DFT results

KMn(CO3)F (space group P-6c2)
functional: r2SCAN+U
square root of the per-axis mean-square displacement (MSD) of K at 0 K: 0.062 Å
square root of the per-axis mean-square displacement (MSD) of Mn at 0 K: 0.048 Å
square root of the per-axis mean-square displacement (MSD) of C at 0 K: 0.055 Å
square root of the per-axis mean-square displacement (MSD) of O at 0 K: 0.067 Å
square root of the per-axis mean-square displacement (MSD) of F at 0 K: 0.081 Å

AsSeS (space group P21, #4), p-type carriers
functional: r2SCAN + SOC
remark: The undoped crystal's own electrons and holes change the coefficient by 10 μV/K or more up to 10¹⁸ per cm³ at 900 K, and the second set's often at heavier doping and lower temperature too. Those values hang on the gap, and on giving electrons and holes the same relaxation time. r2SCAN usually makes a gap too narrow. HSE06 gives these bands a gap of 1.90 eV
maximum S²σ/τ at 300 K: 10 ×10¹⁰ W/(m K² s)
maximum S²σ/τ at 600 K: 22 ×10¹⁰ W/(m K² s)
maximum S²σ/τ at 900 K: 29 ×10¹⁰ W/(m K² s)

PtS2 (space group R-3m, #166)
functional: r2SCAN + SOC
remark: The undoped crystal's own electrons and holes change the coefficient by 10 μV/K or more up to 10¹⁸ per cm³ at 900 K, and the second set's often at heavier doping and lower temperature too. Those values hang on the gap, and on giving electrons and holes the same relaxation time. r2SCAN usually makes a gap too narrow. HSE06 gives these bands a gap of 2.11 eV
900 K intrinsic carrier concentration: 5.3e+16 cm^-3

ZnCoCr4O8 (space group F-43m, #216)
functional: r2SCAN+U
ω_max: 703 cm⁻¹
highest zone-centre LO frequency: 689 cm⁻¹
⟨ω_ph⟩: 404 cm⁻¹
Debye characteristic temperature from the first moment of the phonon spectrum: 775 K
largest gap in the phonon spectrum: 15 cm⁻¹
zero-point energy (ZPE): 75.2 meV per atom

Ba2AuInO4 (space group P4/mmm), holes
functional: HSE06 + SOC
Seebeck coefficient S at T = 900 K and doping concentration 1e+18 cm⁻³: 677 μV K⁻¹
Seebeck coefficient S at T = 900 K and doping concentration 1e+19 cm⁻³: 480 μV K⁻¹
Seebeck coefficient S at T = 900 K and doping concentration 1e+20 cm⁻³: 290 μV K⁻¹
Seebeck coefficient S at T = 900 K and doping concentration 1e+21 cm⁻³: 155 μV K⁻¹

MgSb2Se4 (space group C2/m, #12), at a temperature of 600 K
functional: r2SCAN+rVV10
50% quantile of the κ_L-weighted phonon frequency distribution: 30 cm⁻¹
90% quantile of the κ_L-weighted phonon frequency distribution: 98 cm⁻¹

In2SnSe5 (space group P1, #1)
functional: r2SCAN+rVV10 and r2SCAN
main Raman peak position: 148 cm⁻¹
area percentage of the strongest Raman peak: 22
Raman efficiency of the strongest peak: 5500 ×10⁻⁹ per cm per sr
total Raman scattering efficiency S: 25000 ×10⁻⁹ per cm per sr
average electronic permittivity ε_el: 6.63

ZrPO4 (space group Cm, #8)
functional: r²SCAN
square root of the per-axis mean-square displacement (MSD) of Zr at 0 K: 0.034 Å
square root of the per-axis mean-square displacement (MSD) of P at 0 K: 0.040 Å
square root of the per-axis mean-square displacement (MSD) of O at 0 K: 0.060 Å